Formula; Space group; System; Functional; Remark; Result
Ca2RuAgO6; R3; Sr substituting for Ca (site 1 of 2), 1 in 14; MS-B86bl; -; "total spin magnetic moment of the cell 7 μB; max. atomic spin moment ms 1.408 μB"
Ruddlesden-Popper Ba₂ZrO₄; -; Ca_Zr, substituted fraction x = 1/5; PBEsol+SOC; -; "total spin magnetic moment of the cell 1.982 μB; max. atomic spin moment ms 0.269 μB; magnitude of the largest atomic orbital magnetic moment 0.005 μB"
Zn₂SiO₄; I4̄2d; Au_Si, substituted fraction x = 1/4; BEEF-vdW; -; "total spin magnetic moment of the cell 0.999 μB; max. atomic spin moment ms 0.275 μB"
Ga₂Al₄AsSb₅; C2; V_Sb⁰ (site 1 of 5), 36-atom host supercell; DD-RSH-CAM; doubtful: a hybrid seldom loses a moment, so this one has probably kept a false state from its start; "total spin magnetic moment of the cell 0.000 μB; max. atomic spin moment ms 0.000 μB"